Compound; Case; Functional; Remark; Result
Σ9 (221)[1-10] symmetric tilt grain boundary in bcc Mo; -; LAK + Landauer transport; the same calculation in r2SCAN missed its lab check; "RA 0.943 fΩ m²; 1 − T̄ (T̄ = mean electron transmission probability) 52.0 %; Landauer–Büttiker conductance per unit area 0.5518 ×10¹⁵ S/m²"
fcc Cu(111) / AlAu2-terminated P21/m AuAl(101) junction; stack order bottom → top, 11:2 coincidence-lattice match, strained by at most 2.1%, twist angle 7° between consecutive crystals' close-packed rows; PBEsol + spin-orbit coupling + Landauer transport; "the same calculation in r2SCAN missed its lab check on sharp joins of pure metals; an idealized interface"; "RA 0.940 fΩ m²; ⟨R⟩ for electrons impinging from the bottom Cu lead 60.3 %; R̄ for electrons incident from the upper AuAl 22.9 %; Landauer–Büttiker conductance per unit area 0.4428 ×10¹⁵ S/m²"
Σ9(221) symmetric [1-10] tilt boundary in face-centered cubic rhodium; -; r2SCAN + Landauer transport; this method missed its lab check; "RA 0.407 fΩ m²; 1 − T̄ (T̄ = mean electron transmission probability) 47.9 %; Landauer–Büttiker conductance per unit area 1.177 ×10¹⁵ S/m²"
Σ3 (110)/(114)[1-10] asymmetric tilt grain boundary in L12 Al3Sc; -; LAK + Landauer transport; "the same calculation in r2SCAN missed its lab check on pure metals' clean boundaries; a lower structure may exist"; "RA 1.53 fΩ m²; electron reflection coefficient R (mean), (110) side incidence 46.4 %; electron reflection coefficient R (mean), (114) side incidence 46.9 %; Landauer–Büttiker conductance per unit area 0.3058 ×10¹⁵ S/m²"
boundary in a bicrystal of WC-type MoP twinned on (40-41); -; PBEsol + Landauer transport; the same calculation in r2SCAN missed its lab check on pure metals' clean boundaries; "RA 3.20 fΩ m²; 1 − T̄ (T̄ = mean electron transmission probability) 66.7 %; Landauer–Büttiker conductance per unit area 0.2085 ×10¹⁵ S/m²"
6.9 F atoms per nm² between two hcp Ru(10-10) crystals; stack order bottom → top, close-packed rows ∥; PBEsol + Landauer transport; "the same calculation in r2SCAN missed its lab check on sharp joins of pure metals; an idealized interface; a lower structure may exist"; "RA 0.709 fΩ m²; 1 − T̄ (T̄ = mean electron transmission probability) 50.0 %; Landauer–Büttiker conductance per unit area 0.7050 ×10¹⁵ S/m²"
W/H/W sandwich with bcc (110) leads and an H coverage of 12.3 atoms/nm²; stack order bottom → top, close-packed rows ∥; PBEsol + Landauer transport; "the same calculation in r2SCAN missed its lab check on sharp joins of pure metals; an idealized interface; a lower structure may exist"; "RA 0.433 fΩ m²; 1 − T̄ (T̄ = mean electron transmission probability) 27.8 %; Landauer–Büttiker conductance per unit area 0.6424 ×10¹⁵ S/m²"
fcc-Ir(111)/rs-TiN(001)/fcc-Ir(111) with a 6-atomic-layer TiN film; layers given from bottom to top, coincidence supercell of 16:11:16 surface cells, strain ≤ 2.4%, close-packed directions rotated by 4° then 4° from one crystal to the next, leads in twin orientation; PBEsol + Landauer transport; "the same calculation in r2SCAN missed its lab check on sharp joins of pure metals; an idealized interface"; "RA 6.19 fΩ m²; 1 − T̄ (T̄ = mean electron transmission probability) 92.3 %; Landauer–Büttiker conductance per unit area 0.1491 ×10¹⁵ S/m²"
Σ9(114) symmetric [1-10] tilt boundary in face-centered cubic copper; -; r2SCAN + Landauer transport; "this method missed its lab check; a lower structure may exist"; "RA 0.118 fΩ m²; 1 − T̄ (T̄ = mean electron transmission probability) 11.8 %; Landauer–Büttiker conductance per unit area 0.9992 ×10¹⁵ S/m²"
Σ3 (552)/(112)[1-10] asymmetric tilt grain boundary in CsCl-type RhAl; -; LAK + Landauer transport; the same calculation in r2SCAN missed its lab check on pure metals' clean boundaries; "RA 2.99 fΩ m²; electron reflection coefficient R (mean), (552) side incidence 54.4 %; electron reflection coefficient R (mean), (112) side incidence 55.6 %; Landauer–Büttiker conductance per unit area 0.1840 ×10¹⁵ S/m²"
asymmetric 35.4° grain boundary (1 -4 1)/(-11 -4 5) (Σ27) in fluorite CoSi2; -; PBEsol + Landauer transport; "the same calculation in r2SCAN missed its lab check on pure metals' clean boundaries; may depend on the cell's size; may not be converged"; "RA 2.17 fΩ m²; 1 − T̄ (T̄ = mean electron transmission probability) 63.8 %; Landauer–Büttiker conductance per unit area 0.2931 ×10¹⁵ S/m²"
fcc Ir(111)/Ir(111) interface with 3.5 × 10¹⁴ O atoms/cm² between the two sides; sequence from the lowest layer up, close-packed rows parallel, top and bottom leads aligned; PBEsol + spin-orbit coupling + Landauer transport; "the same calculation in r2SCAN missed its lab check on sharp joins of pure metals; an idealized interface"; "RA 0.298 fΩ m²; 1 − T̄ (T̄ = mean electron transmission probability) 35.1 %; Landauer–Büttiker conductance per unit area 1.175 ×10¹⁵ S/m²"
Σ17 (530)[001] symmetric tilt grain boundary in CsCl-type RuAl; -; r2SCAN + Landauer transport; this method missed its lab check on pure metals' clean boundaries; "RA 1.38 fΩ m²; 1 − T̄ (T̄ = mean electron transmission probability) 65.1 %; Landauer–Büttiker conductance per unit area 0.4712 ×10¹⁵ S/m²"
fcc Cu(111) / Si-terminated fluorite CoSi2(111) junction; bottom → top, 9:4 surface cells, ε_max = 0.5%, close-packed rows ∥; LAK + Landauer transport; "the same calculation in r2SCAN missed its lab check on sharp joins of pure metals; an idealized interface"; "RA 1.78 fΩ m²; ⟨R⟩ for electrons impinging from the bottom Cu lead 68.4 %; R̄ for electrons incident from the upper CoSi2 56.7 %; Landauer–Büttiker conductance per unit area 0.3515 ×10¹⁵ S/m²"
CsCl-type RuAl(110) / C54 TiSi2(001) junction; bottom-to-top sequence, commensurate at 8:5 surface unit cells, largest strain 1.1%, close-packed rows of consecutive crystals misoriented by 24°, indexed with a < b < c; r2SCAN + Landauer transport; "this method missed its lab check on sharp joins of pure metals; an idealized interface; it has moments that may be an artifact"; "RA 2.00 fΩ m²; average electron reflection probability R from the lower RuAl side 77.7 %; R̄ for electrons incident from the upper TiSi2 42.7 %; Landauer–Büttiker conductance per unit area 0.3013 ×10¹⁵ S/m²"
fcc-Cu(111)/rs-TiN(001)/fcc-Cu(111) with a 4-atomic-layer TiN film; layers given from bottom to top, coincidence supercell of 5:3:5 surface cells, strain ≤ 2.3%, close-packed directions rotated by 14° then 14° from one crystal to the next, leads in twin orientation; LAK + Landauer transport; "the same calculation in r2SCAN missed its lab check on sharp joins of pure metals; an idealized interface"; "RA 2.31 fΩ m²; 1 − T̄ (T̄ = mean electron transmission probability) 72.1 %; Landauer–Büttiker conductance per unit area 0.3119 ×10¹⁵ S/m²"
fcc Cu(111)–B32 LiAl(110) contact; stack order bottom → top, 10:2 coincidence-lattice match, strained by at most 1.2%, twist angle 6° between consecutive crystals' close-packed rows; LAK + Landauer transport; "the same calculation in r2SCAN missed its lab check on sharp joins of pure metals; an idealized interface; sensitive to the cell, as the crystal has few channels"; "RA 14.3 fΩ m²; ⟨R⟩ for electrons impinging from the bottom Cu lead 95.0 %; R̄ for electrons incident from the upper LiAl 63.4 %; Landauer–Büttiker conductance per unit area 0.05555 ×10¹⁵ S/m²"
L12 Al3Sc(111) / 3 atomic planes of N-terminated rock-salt TiN(111) / L12 Al3Sc(111) junction; bottom → top, 1:4:1 in-plane cells, strain ε_max = 2.3%, 0° between close-packed rows, aligned leads; r2SCAN + Landauer transport; "this method missed its lab check on sharp joins of pure metals; an idealized interface"; "RA 4.60 fΩ m²; 1 − T̄ (T̄ = mean electron transmission probability) 71.3 %; Landauer–Büttiker conductance per unit area 0.1550 ×10¹⁵ S/m²"
MnP-type NiSi(010)/12.3 C atoms per nm²/MnP-type NiSi(010) junction; stack order bottom → top, close-packed rows ∥; r2SCAN + Landauer transport; "this method missed its lab check on sharp joins of pure metals; an idealized interface; a lower structure may exist"; "RA 2.16 fΩ m²; 1 − T̄ (T̄ = mean electron transmission probability) 54.7 %; Landauer–Büttiker conductance per unit area 0.2527 ×10¹⁵ S/m²"
junction of two C11b MoSi2(110) leads separated by 3 atomic planes of Ta-terminated NaCl-type TaN(111); bottom layer first, near-coincidence cell with 3, 7 and 3 surface unit cells, strain no more than 3.3%, twist angles between neighbouring crystals' close-packed directions θ1 = 19°, θ2 = 19°; PBEsol + Landauer transport; "the same calculation in r2SCAN missed its lab check on sharp joins of pure metals; an idealized interface; sensitive to the cell, as the crystal has few channels"; "RA 16.0 fΩ m²; 1 − T̄ (T̄ = mean electron transmission probability) 66.4 %; Landauer–Büttiker conductance per unit area 0.04161 ×10¹⁵ S/m²"
Σ31 (7-32)[11-2] symmetric tilt grain boundary in rock-salt TiN; -; r2SCAN + Landauer transport; "this method missed its lab check on pure metals' clean boundaries; may not be converged"; "RA 1.68 fΩ m²; 1 − T̄ (T̄ = mean electron transmission probability) 67.7 %; Landauer–Büttiker conductance per unit area 0.4025 ×10¹⁵ S/m²"
hcp Ru(0001) / Os2Al3-type Os2Al3(110) junction; stack order bottom → top, 15:3 coincidence-lattice match, strained by at most 1.3%, twist angle 26° between consecutive crystals' close-packed rows; PBEsol + Landauer transport; "the same calculation in r2SCAN missed its lab check on sharp joins of pure metals; an idealized interface"; "RA 1.83 fΩ m²; ⟨R⟩ for electrons impinging from the bottom Ru lead 80.3 %; R̄ for electrons incident from the upper Os2Al3 41.6 %; Landauer–Büttiker conductance per unit area 0.3336 ×10¹⁵ S/m²"
hcp Ru(0001) / 4 atomic planes of bcc Ta(110) / fcc Rh(111) junction; bottom layer first, near-coincidence cell with 11, 9 and 11 surface unit cells, strain no more than 0.3%, twist angles between neighbouring crystals' close-packed directions θ1 = 5°, θ2 = 5°; PBEsol + Landauer transport; "the same calculation in r2SCAN missed its lab check on sharp joins of pure metals; an idealized interface"; "RA 1.60 fΩ m²; ⟨R⟩ for electrons impinging from the bottom Ru lead 72.1 %; R̄ (incident from top Rh) 78.5 %; Landauer–Büttiker conductance per unit area 0.4700 ×10¹⁵ S/m²"
FCC Rh (111) / C11b WSi2 (110) heterostructure; bottom → top, 3:1 surface cells, ε_max = 1.7%, close-packed rows ∥; PBEsol + Landauer transport; "the same calculation in r2SCAN missed its lab check on sharp joins of pure metals; an idealized interface; sensitive to the cell, as the crystal has few channels"; "RA 9.95 fΩ m²; ⟨R⟩ for electrons impinging from the bottom Rh lead 96.8 %; R̄ for electrons incident from the upper WSi2 48.6 %; Landauer–Büttiker conductance per unit area 0.07307 ×10¹⁵ S/m²"